DFT results

Si(100)-2×1 surface saturated with H–Si–Si–OH dimers, all oriented the same way within a row, reacted MoO2Cl2 (inserted into a surface Si-Si bond), surface concentration Γ = 0.85 nm⁻² / r2SCAN on r2SCAN+rVV10 geometries (remark: other products may be lower) / ΔE_vac (adsorbate-covered minus adsorbate-free surface) 0.74 eV
tetragonal intermetallic CuAl2 (No. 140), free-standing 0.75 nm thick (101) film, atomic layers: 12, termination: Al on Cu (both surfaces), as-cut outer layer spacing: 0.34 Å, adsorbate: H (ordered, top surface), coverage: 4.3 atoms/nm² / r²SCAN / adsorption height of H relative to the highest film atom 1.09 Å / shortest H–Cu adsorbate–substrate distance 1.68 Å / shortest H–Al adsorbate–substrate distance 1.72 Å
isolated slab with 6 metal-atom layers built from bulk P42/nmc HfO2 in the (101) orientation, indices for (a, b, c) = (3.6, 3.6, 5.2) Å, 2 H2O(ads) per 45 Å² on each side / one-shot HSE06 on r2SCAN+rVV10 orbitals and geometries (remark: not checked against measurements; sensitive to the arrangement of H; the k-mesh can miss a band edge) / bulk-based electron affinity of the surface with the higher vacuum level 1.87 eV / Eea relative to the bulk conduction-band edge (face with the lower vacuum energy) 1.79 eV
monoclinic hafnium zirconium oxide HfZrO4 (No. 7), interstitial H atom, polar orthorhombic phase, Hf and Zr in alternate (001) planes, charge 0, spin 1/2, about C1 symmetry, nucleus: Zr with 7 O at 2.05 to 2.25 Å, 3.53 Å from the atom with the most spin / HSE06 (remark: not checked against measurements; this charge is never the stable one) / CQ(⁹¹Zr) -21.5 MHz / EFG asymmetry parameter η 0.35
the gas-phase dissociative electron attachment e⁻ + GeF3Cl → GeF2Cl + F⁻ / CCSD(T)//ωB97X-D3(BJ) (remark: not checked against measurements) / thermochemical threshold Eth(0 K) 2.03 eV
SiO2 (amorphous, 4.1 surface OH per nm²), C atom (in a molecule with no bond to the surface; bonded to 2 H and 2 C; one of 2 alike) of intact adsorbed (benzene)(1,3-cyclohexadiene)ruthenium, surface concentration Γ = 0.69 nm⁻² / r2SCAN+rVV10 (remark: one small patch, and a learned potential made the glass; the surface is metastable, as it has a lower form) / length of the shortest carbon–hydrogen bond 1.09 Å / largest bond length d(C–H) 1.10 Å / C–C bond length 1.53 Å / height above the topmost non-hydrogen atom of the adsorbate-free surface 2.6 Å
amorphous InGaZnO4 of low density (5.24 g/cm³), O atom (bonded to 2 Ga and 1 Zn; 3.84 Å from the defect) at interstitial H (charge +1; as a hydroxyl; nearest metals Ga at 2.5 Å, Zn at 2.7 Å, In at 2.9 Å, Ga at 3.0 Å and In at 3.0 Å) / LAK on r2SCAN geometries (remark: such values missed their lab check; a learned potential made the glass) / electric quadrupole coupling constant C_Q of the O-17 nucleus 5.34 MHz
adsorbate-free Ir(111), surface Ir atom (bonded to 9 Ir, and to P of the adsorbate; 0.1 Å above the adsorbate-free surface's top heavy atom; one of 3 alike) beside reacted PCl3 (split into ClP (on Ir) and 2 × Cl (on Ir)), surface concentration Γ = 0.98 nm⁻² / r2SCAN+rVV10 (remark: other products may be lower) / min. Ir-Ir bond distance 2.62 Å / Ir-Ir bond length (max) 2.85 Å / Ir–P bond length to the adsorbate 2.24 Å